Relaxed structures from a DFT study of HNMe2 adsorbed on hydroxylated α-Al2O3(1-102), with 4.1 terminal OH and 4.1 bridging OH per nm²

They can include metastable forms and reference structures, such as a clean host or a free molecule. Learned potentials proposed many of the starting structures, and made any amorphous part.

A slab (Al60C2H27NO100), relaxed in r2SCAN+rVV10 with the first 65 atoms held:
190
Lattice="10.7983 0 0 0.6738 11.2722 0 0 0 34" pbc="T T F"
H 9.309 0.597 5
H 5.128 2.852 5.002
H 0.938 5.106 5
H 7.551 7.364 5.001
H 3.372 9.616 5.002
O 9.184 0.006 5.743
O 5 2.26 5.744
O 0.815 4.515 5.743
O 7.428 6.771 5.744
O 3.245 9.024 5.744
H 6.199 1.309 6.363
H 2.016 3.564 6.362
H 8.631 5.818 6.363
H 4.444 8.073 6.362
H 11.059 10.328 6.363
O 6.59 0.655 7.027
O 2.405 2.909 7.026
O 9.019 5.164 7.027
O 4.834 7.418 7.027
O 0.65 9.673 7.026
O 1.938 0.255 7.116
O 8.552 2.51 7.116
O 4.368 4.764 7.116
O 10.981 7.018 7.116
O 6.796 9.273 7.116
Al 8.48 0.653 7.254
Al 4.296 2.907 7.255
Al 10.91 5.162 7.255
Al 6.725 7.416 7.255
Al 2.541 9.671 7.255
Al 1.013 1.689 7.575
Al 7.627 3.944 7.575
Al 3.443 6.198 7.575
Al 10.056 8.452 7.575
Al 5.872 10.707 7.576
O 10.252 0.896 8.113
O 4.387 1.123 8.067
O 6.068 3.151 8.114
O 0.202 3.378 8.067
O 1.883 5.405 8.114
O 6.816 5.633 8.067
O 8.497 7.659 8.114
O 2.631 7.887 8.067
O 4.312 9.914 8.114
O 9.245 10.141 8.067
Al 2.867 0.288 8.807
Al 9.481 2.543 8.807
Al 5.297 4.797 8.807
Al 1.112 7.052 8.807
Al 7.726 9.306 8.807
Al 6.195 1.466 8.877
Al 2.01 3.721 8.877
Al 8.624 5.976 8.878
Al 4.439 8.23 8.877
Al 11.053 10.484 8.877
O 7.992 1.322 9.22
O 1.819 1.793 9.235
O 3.807 3.576 9.22
O 8.433 4.047 9.235
O 10.421 5.831 9.22
O 4.249 6.301 9.235
O 6.236 8.085 9.22
O 10.862 8.556 9.235
O 2.051 10.34 9.22
O 6.678 10.811 9.236
O 10.096 2.151 10.537
O 5.91 4.408 10.534
O 1.725 6.665 10.536
O 8.338 8.92 10.542
O 4.159 11.171 10.538
O 5.493 1.718 10.559
O 1.308 3.977 10.556
O 7.921 6.235 10.558
O 3.737 8.487 10.557
O 10.349 10.736 10.56
Al 8.584 0.919 10.901
Al 1.107 2.057 10.93
Al 4.405 3.177 10.899
Al 7.719 4.313 10.928
Al 11.014 5.434 10.899
Al 3.534 6.572 10.928
Al 6.837 7.697 10.906
Al 10.142 8.826 10.93
Al 2.647 9.944 10.901
Al 5.971 11.074 10.934
O 7.099 0.09 11.638
O 1.232 0.346 11.612
O 2.915 2.348 11.629
O 7.843 2.598 11.606
O 9.526 4.603 11.625
O 3.66 4.859 11.606
O 5.342 6.861 11.63
O 10.273 7.114 11.61
O 1.155 9.115 11.635
O 6.093 9.367 11.622
Al 3.051 0.635 12.308
Al 6.353 1.767 12.345
Al 9.65 2.887 12.301
Al 2.17 4.029 12.331
Al 5.467 5.148 12.301
Al 8.779 6.286 12.337
Al 1.278 7.403 12.307
Al 4.603 8.534 12.343
Al 7.896 9.657 12.348
Al 11.214 10.786 12.346
O 4.857 0.533 12.714
O 9.448 0.968 12.683
O 0.663 2.799 12.696
O 5.265 3.228 12.678
O 7.273 5.049 12.691
O 1.08 5.486 12.679
O 3.087 7.306 12.701
O 7.7 7.744 12.695
O 9.707 9.564 12.724
O 3.511 9.991 12.681
O 2.329 0.905 13.998
O 6.957 1.377 14.025
O 8.93 3.16 13.983
O 2.762 3.632 14.017
O 4.744 5.41 13.992
O 9.379 5.883 14.015
O 0.556 7.669 14.003
O 5.192 8.144 14.025
O 1.012 10.408 14.034
O 7.223 9.906 14.06
Al 8.743 1.21 14.362
Al 1.282 2.41 14.418
Al 4.559 3.485 14.352
Al 7.879 4.66 14.415
Al 0.373 5.743 14.353
Al 3.701 6.912 14.423
Al 7.006 8.035 14.388
Al 2.813 10.25 14.354
Al 5.504 0.112 14.452
Al 10.286 9.168 14.46
O 10.561 1.589 15.14
O 4.689 1.811 15.121
O 0.51 4.064 15.12
O 7.108 6.307 15.089
O 2.93 8.565 15.117
O 6.365 3.83 15.164
O 2.176 6.084 15.169
O 8.806 8.311 15.243
O 4.616 10.589 15.176
O 9.562 10.826 15.197
Al 3.144 1.011 15.646
Al 9.748 3.269 15.618
Al 5.559 5.522 15.644
Al 1.375 7.766 15.649
Al 11.34 11.068 15.944
Al 6.447 2.051 15.963
Al 2.275 4.3 15.976
Al 8.869 6.531 15.972
Al 4.687 8.798 15.963
Al 8.037 9.997 15.954
O 6.362 0.21 16.123
O 2.202 2.438 16.123
O 8.814 4.681 16.102
O 4.614 6.939 16.117
O 11.274 9.206 16.116
O 8.355 2.059 16.197
O 4.163 4.299 16.204
O 10.766 6.558 16.228
O 6.553 8.764 16.228
O 2.422 11.071 16.221
H 8.775 1.45 16.862
H 4.553 3.65 16.866
H 0.353 5.901 16.883
H 6.876 8.063 16.867
H 2.81 10.4 16.869
O 10.026 0.445 17.512
O 5.785 2.705 17.499
O 1.585 4.94 17.498
O 8.041 6.977 17.504
O 3.994 9.436 17.496
H 8.986 10.955 17.94
H 7.835 6.213 18.048
H 10.377 9.037 18.042
N 8.524 10.041 17.953
H 10.67 0.851 18.095
H 5.635 2.099 18.225
H 3.807 8.799 18.187
H 1.515 4.363 18.258
H 6.567 10.774 18.282
C 9.517 9.204 18.681
C 7.306 10.16 18.79
H 9.057 8.255 18.927
H 6.891 9.165 18.944
H 9.823 9.73 19.59
H 7.56 10.586 19.765
